With HSE06, we obtain for C at an interstitial site in alpha-quartz silicon(IV) oxide [P3221, trigonal] (charge +1, spin 1/2, about C1 symmetry, nucleus: O with 2 Si at 1.58 to 1.64 Å, 3.87 Å from the atom with the most spin) (remark: a lower, rearranged state exists) an isotropic ¹⁷O HFCC of -11.6 MHz, a ¹⁷O dipolar hyperfine coupling T (A∥ = a_iso + 2T) of -4.67 MHz, a ¹⁷O nuclear quadrupole coupling e²Qq/h of -5.10 MHz, an asymmetry parameter η of 0.13, an atomic spin population (Voronoi partitioning) of 0.025 electrons and a Ns↑ − Ns↓ in the atom's PAW sphere of 0.001 electrons.